DFT results

At the hybrid DFT (HSE06) level, Ba on the Zr site (BaZr) in monoclinic zirconia (No. 14) (charge -1, spin 1/2, about C1 symmetry, nucleus: Ba with 8 O at 2.39 to 3.28 Å, part of the defect, 4.45 Å from the atom with the most spin) (remark: this charge is never the stable one; the isotropic part lacks core polarization) shows a principal ¹³⁷Ba hyperfine value (smallest in size) of 60.0 MHz, a principal ¹³⁷Ba hyperfine value (middle in size) of 60.5 MHz and a principal ¹³⁷Ba hyperfine value (largest in size) of 143 MHz.